Computed values

When β-Ga2Se3 (space group Cc, no. 9) is calculated with WC, the calculated bandgap energy is 1.03 eV. When Ga2Se3 (Cc) is measured, the band gap is 2.04 eV (β, 77 K, indirect, electroabsorption).
When 2H-GaAgO2 is calculated with HSE03, the calculated bandgap energy is 1.69 eV. As measured, GaAgO2 (β, cristobalite type) has a band gap of 2.18 eV.
We ran PBE0@PBE on Sn2SiGeO8 (space group Immm) (+3% biaxial strain in the (001) plane, other dimensions held) and found that its calculated bandgap energy is 2.72 eV.
When cubic GaP is calculated with HSE06@PBE, the calculated bandgap energy is 2.32 eV. As measured, GaP (F-43m) has a band gap of 2.25 eV (p-type).
When AlIn2As3 (space group P3m1, no. 156) (lattice parameters set to In2AlSb3 values) is calculated with RPBE, the calculated bandgap energy is 0.00 eV.
When Na2LiSbO4 (space group P-6m2) (+0.5% biaxial strain in the (0001) plane) is calculated with DFT-PBEsol, the calculated bandgap energy is 0.00 eV.
When NbSTe (space group P6_3mc, no. 186) is calculated with PBE+D3(BJ), the calculated bandgap energy is 0.00 eV.
We ran DFT (r2SCAN) on AlGaIn2O6 (space group P-6m2, no. 187) and found that its calculated bandgap energy is 2.18 eV.
We ran DFT (r2SCAN) on a two-dimensional structure of TiS2 (lattice parameters set to ZrS2 values) and found that its calculated bandgap energy is 0.91 eV.
When HgPbSSe (space group R3m, no. 160) is calculated with DFT-PBE, the calculated bandgap energy is 0.49 eV.
We ran vdW-DF-cx on Co2Cu2Ag (space group R3m, no. 160) (lattice parameters set to AgCu2Al2 values) and found that its calculated bandgap energy is 0.00 eV.
When HfRh3 (space group Pm-3m) (at 5 GPa) is calculated with rSCAN, the calculated bandgap energy is 0.00 eV. Measurements on HfRh3 (Cu3Au type, Pm-3m) at ambient pressure find a band gap of 0 eV (a metal, no gap).
We ran HSEsol on cubic ZrCaO3 (space group Pm-3m, no. 221) and found that its calculated bandgap energy is 4.83 eV.
When NaKCl2 (space group P-3m1, no. 164) is calculated with GW (G₀W₀@PBE), the calculated bandgap energy is 7.81 eV.
We ran DFT-PBE on Ga2InP3 (space group P3m1, no. 156) and found that its calculated bandgap energy is 0.78 eV.
We ran rSCAN on rhombohedral KNbO3 (space group R3m) (+2% uniaxial strain along [0001], other dimensions held) and found that its calculated bandgap energy is 2.99 eV.
We ran DFT (r2SCAN) on CoRu (space group P3m1, no. 156) and found that its calculated bandgap energy is 0.00 eV.
When baddeleyite-type HfO2 is calculated with HSE06@PBE, the calculated bandgap energy is 5.89 eV. In the lab, HfO2 (P21/c) shows a band gap of 6.0 eV (monoclinic, approximate).
We ran PBE+D3(BJ) on AgBiPCl (space group Pmn21) and found that its calculated bandgap energy is 0.68 eV.
When In2Ga2SSe3 (space group P3m1) is calculated with GW (G₀W₀@PBE), the calculated bandgap energy is 1.43 eV.
When GaAl5P6 (space group P3m1) is calculated with HSE06@PBE, the calculated bandgap energy is 2.26 eV.
When K2S3 (space group Cmc2_1, no. 36) ((001) in-plane biaxial strain of -1.5%) is calculated with HSE06@PBE, the calculated bandgap energy is 2.26 eV.
We ran mBJ on SiC7 (space group P-43m, no. 215) ((001) in-plane biaxial strain of +1%) and found that its calculated bandgap energy is 3.28 eV.
When wurtzite CdSe is calculated with DFT (LDA), the calculated bandgap energy is 0.28 eV. As measured, it has a band gap of 1.74 eV (hexagonal).